Relaxed structures from a DFT study of B on Al's site next to a vacancy of Al in AlN (P63mc)

They can include metastable forms, forms that only their symmetry keeps from distorting, and reference structures, such as a clean host or a free molecule. Many lattices were held, and may come from another functional. Learned potentials proposed many of the starting structures, and made any amorphous part.

A supercell with the defect (34 Al, 1 B and 36 N atoms, charge -3), relaxed in r2SCAN:
71
Lattice="-7.7678 -2.6908 -4.9789 7.7678 2.6908 -4.9789 4.6607 -8.0725 4.9789" pbc="T T T"
N -1.555 -0.902 -8.05
N 1.581 -0.891 -8.04
Al 0.013 -1.822 -7.483
N -1.594 -4.5 -5.588
N 4.652 -4.535 -5.554
N -3.109 -1.803 -5.611
N 1.606 -4.487 -5.54
N 0.021 -1.752 -5.543
N 3.179 -1.707 -5.501
N 4.636 0.716 -5.506
Al -0.002 -3.59 -5.068
Al 1.565 -6.273 -4.963
Al 4.644 -6.319 -4.97
Al -3.11 -3.594 -4.985
Al 3.143 -3.558 -4.973
B 4.659 -0.983 -4.973
Al -1.55 -0.917 -4.971
Al 1.573 -0.875 -4.963
Al 6.235 1.685 -4.978
N 4.645 -0.906 -3.268
N -4.639 -6.254 -3.056
N 1.546 -6.292 -3.079
N 4.651 -6.288 -3.06
N 7.781 -6.275 -3.059
N -3.118 -3.572 -3.114
N -0.021 -3.599 -3.101
N 3.118 -3.582 -3.09
N 6.207 -3.602 -3.073
N -1.584 -0.918 -3.076
N 1.558 -0.885 -3.085
N -1.548 -6.259 -3.048
N 7.777 -0.897 -2.8
Al 6.227 -1.767 -2.576
Al 4.665 0.864 -2.556
Al -3.104 -7.167 -2.465
Al -0.003 -7.161 -2.471
Al 3.089 -7.187 -2.47
Al 6.216 -7.178 -2.485
Al 4.65 -4.48 -2.466
Al 7.769 -4.47 -2.483
Al 3.119 -1.787 -2.541
Al 9.31 -1.772 -2.498
Al -4.624 -4.462 -2.439
Al 1.538 -4.472 -2.438
Al -1.585 -4.433 -2.378
Al -3.108 -1.836 -2.44
Al 0.003 -1.815 -2.438
N 0.018 -1.602 -0.65
N -1.524 -9.839 -0.563
N 3.109 -7.212 -0.571
N 6.206 -7.156 -0.586
N -0.022 -7.137 -0.571
N 1.731 -4.576 -0.646
N -1.98 -4.486 -0.565
N 4.697 -4.482 -0.565
N 7.781 -4.502 -0.576
N 10.839 -4.518 -0.569
N 3.125 -1.781 -0.628
Al 0.014 -8.944 0.005
Al 4.642 -6.275 0.01
Al 7.785 -6.323 0.011
Al -1.608 -6.198 0.005
Al 1.555 -6.23 0.004
Al 3.081 -3.586 -0.007
Al 6.223 -3.573 0.022
Al 1.54 -0.922 -0.008
N 1.563 -6.285 1.918
N 4.654 -6.286 1.919
N 7.757 -6.274 1.91
Al 3.097 -7.205 2.515
Al 6.208 -7.187 2.522

A supercell with the defect (34 Al, 1 B and 36 N atoms, charge -3), relaxed in HSE06:
71
Lattice="-7.7678 -2.6908 -4.9789 7.7678 2.6908 -4.9789 4.6607 -8.0725 4.9789" pbc="T T T"
N -1.555 -0.903 -8.05
N 1.582 -0.891 -8.039
Al 0.014 -1.822 -7.481
N -1.594 -4.5 -5.59
N 4.651 -4.538 -5.553
N -3.109 -1.803 -5.612
N 1.607 -4.484 -5.538
N 0.023 -1.752 -5.541
N 3.187 -1.697 -5.495
N 4.634 0.701 -5.502
Al -0.002 -3.59 -5.068
Al 1.565 -6.272 -4.963
Al 4.643 -6.321 -4.97
Al -3.11 -3.594 -4.986
Al 3.147 -3.554 -4.973
B 4.644 -0.976 -4.975
Al -1.55 -0.918 -4.97
Al 1.574 -0.873 -4.962
Al 6.235 1.681 -4.978
N 4.643 -0.905 -3.279
N -4.638 -6.252 -3.055
N 1.547 -6.292 -3.079
N 4.65 -6.288 -3.059
N 7.782 -6.275 -3.057
N -3.118 -3.572 -3.117
N -0.022 -3.599 -3.101
N 3.119 -3.58 -3.09
N 6.207 -3.602 -3.073
N -1.586 -0.919 -3.075
N 1.559 -0.884 -3.084
N -1.547 -6.26 -3.049
N 7.777 -0.897 -2.797
Al 6.226 -1.765 -2.582
Al 4.664 0.863 -2.558
Al -3.103 -7.167 -2.465
Al -0.003 -7.161 -2.471
Al 3.089 -7.188 -2.47
Al 6.215 -7.178 -2.485
Al 4.65 -4.48 -2.465
Al 7.769 -4.469 -2.484
Al 3.121 -1.785 -2.544
Al 9.31 -1.771 -2.496
Al -4.621 -4.461 -2.437
Al 1.539 -4.472 -2.439
Al -1.587 -4.433 -2.376
Al -3.109 -1.838 -2.439
Al 0.003 -1.815 -2.438
N 0.019 -1.598 -0.652
N -1.523 -9.837 -0.561
N 3.109 -7.214 -0.57
N 6.205 -7.155 -0.585
N -0.022 -7.135 -0.571
N 1.736 -4.577 -0.647
N -1.989 -4.486 -0.566
N 4.699 -4.482 -0.564
N 7.782 -4.503 -0.576
N 10.837 -4.521 -0.568
N 3.126 -1.78 -0.63
Al 0.014 -8.943 0.005
Al 4.642 -6.274 0.01
Al 7.785 -6.325 0.011
Al -1.612 -6.195 0.003
Al 1.556 -6.23 0.004
Al 3.083 -3.586 -0.008
Al 6.224 -3.572 0.021
Al 1.541 -0.921 -0.009
N 1.564 -6.284 1.918
N 4.654 -6.286 1.919
N 7.757 -6.274 1.911
Al 3.097 -7.206 2.516
Al 6.208 -7.187 2.523

A supercell with the defect (34 Al, 1 B and 36 N atoms, charge -3), relaxed in PBEsol:
71
Lattice="-7.7678 -2.6908 -4.9789 7.7678 2.6908 -4.9789 4.6607 -8.0725 4.9789" pbc="T T T"
N -1.556 -0.901 -8.049
N 1.586 -0.891 -8.038
Al 0.015 -1.819 -7.488
N -1.595 -4.5 -5.6
N 4.654 -4.539 -5.552
N -3.109 -1.803 -5.612
N 1.612 -4.484 -5.544
N 0.024 -1.751 -5.547
N 3.194 -1.691 -5.492
N 4.632 0.69 -5.495
Al -0.002 -3.591 -5.08
Al 1.566 -6.27 -4.964
Al 4.641 -6.324 -4.968
Al -3.108 -3.594 -4.986
Al 3.15 -3.551 -4.975
B 4.644 -0.964 -4.973
Al -1.55 -0.92 -4.97
Al 1.573 -0.873 -4.964
Al 6.233 1.675 -4.976
N 4.64 -0.902 -3.285
N 1.546 -6.288 -3.078
N 4.649 -6.288 -3.058
N 7.784 -6.275 -3.055
N -4.636 -6.25 -3.055
N -3.114 -3.573 -3.116
N -0.021 -3.601 -3.114
N 3.116 -3.581 -3.089
N 6.205 -3.604 -3.073
N -1.584 -0.922 -3.073
N 1.555 -0.885 -3.083
N -1.546 -6.255 -3.048
N 7.777 -0.897 -2.809
Al 6.221 -1.765 -2.59
Al 4.663 0.862 -2.556
Al -3.101 -7.165 -2.465
Al -0.002 -7.16 -2.47
Al 3.088 -7.186 -2.468
Al 6.216 -7.177 -2.484
Al 4.648 -4.481 -2.465
Al 7.769 -4.468 -2.483
Al 3.12 -1.784 -2.544
Al 9.314 -1.772 -2.504
Al -4.618 -4.46 -2.433
Al 1.536 -4.469 -2.441
Al -1.581 -4.431 -2.373
Al -3.108 -1.839 -2.436
Al 0.004 -1.821 -2.44
N -1.523 -9.842 -0.557
N 3.105 -7.212 -0.567
N 6.203 -7.153 -0.584
N -0.023 -7.136 -0.568
N 1.716 -4.566 -0.64
N -1.982 -4.477 -0.559
N 4.695 -4.48 -0.562
N 7.783 -4.504 -0.574
N 10.836 -4.529 -0.566
N 3.127 -1.779 -0.631
N 0.019 -1.621 -0.644
Al 0.016 -8.944 0.007
Al 4.639 -6.273 0.011
Al 7.785 -6.324 0.013
Al -1.608 -6.194 0.002
Al 1.553 -6.229 0.005
Al 3.081 -3.582 -0.007
Al 6.224 -3.571 0.021
Al 1.543 -0.925 -0.007
N 1.565 -6.286 1.919
N 4.653 -6.285 1.922
N 7.755 -6.274 1.914
Al 3.099 -7.208 2.517
Al 6.207 -7.188 2.525

A supercell with the defect (34 Al, 1 B and 36 N atoms, charge -3), relaxed in RPBE:
71
Lattice="-7.7678 -2.6908 -4.9789 7.7678 2.6908 -4.9789 4.6607 -8.0725 4.9789" pbc="T T T"
N -1.556 -0.901 -8.049
N 1.585 -0.892 -8.039
Al 0.015 -1.825 -7.493
N -1.591 -4.498 -5.601
N 4.654 -4.537 -5.551
N -3.109 -1.802 -5.611
N 1.608 -4.483 -5.547
N 0.023 -1.755 -5.55
N 3.194 -1.695 -5.494
N 4.634 0.694 -5.496
Al -0.002 -3.591 -5.069
Al 1.566 -6.27 -4.965
Al 4.642 -6.323 -4.969
Al -3.107 -3.594 -4.988
Al 3.147 -3.552 -4.976
B 4.653 -0.965 -4.972
Al -1.549 -0.92 -4.971
Al 1.573 -0.875 -4.965
Al 6.236 1.673 -4.977
N 4.641 -0.902 -3.279
N -4.637 -6.25 -3.056
N 1.547 -6.287 -3.077
N 4.65 -6.288 -3.058
N 7.784 -6.276 -3.055
N -3.112 -3.574 -3.116
N -0.021 -3.601 -3.109
N 3.114 -3.582 -3.088
N 6.206 -3.604 -3.072
N -1.582 -0.922 -3.072
N 1.554 -0.886 -3.083
N -1.546 -6.254 -3.048
N 7.778 -0.897 -2.845
Al 6.226 -1.763 -2.594
Al 4.664 0.863 -2.554
Al -3.102 -7.164 -2.465
Al -0.003 -7.16 -2.47
Al 3.088 -7.187 -2.469
Al 6.216 -7.178 -2.485
Al 4.648 -4.48 -2.465
Al 7.769 -4.469 -2.483
Al 3.121 -1.784 -2.543
Al 9.309 -1.77 -2.509
Al -4.619 -4.461 -2.435
Al 1.534 -4.469 -2.434
Al -1.579 -4.43 -2.37
Al -3.107 -1.839 -2.436
Al 0.004 -1.822 -2.433
N -1.524 -9.844 -0.558
N 3.104 -7.21 -0.567
N 6.204 -7.154 -0.584
N -0.024 -7.135 -0.568
N 1.696 -4.556 -0.63
N -1.963 -4.468 -0.552
N 4.692 -4.48 -0.562
N 7.782 -4.504 -0.574
N 10.838 -4.53 -0.566
N 3.127 -1.78 -0.631
N 0.02 -1.643 -0.635
Al 0.015 -8.944 0.007
Al 4.639 -6.273 0.011
Al 7.786 -6.324 0.012
Al -1.606 -6.192 0.003
Al 1.551 -6.225 0.005
Al 3.075 -3.583 -0.008
Al 6.223 -3.57 0.02
Al 1.54 -0.928 -0.008
N 1.565 -6.285 1.919
N 4.653 -6.285 1.922
N 7.755 -6.274 1.914
Al 3.098 -7.207 2.516
Al 6.207 -7.189 2.524
